## Ag (C2/m), neutral Ag vacancy (site 1 of 2), 27-site supercell, all Δμ = 0 relative to the elemental phases
PET-OMAD-S (machine-learned potential) results
formation energy: 1.0 eV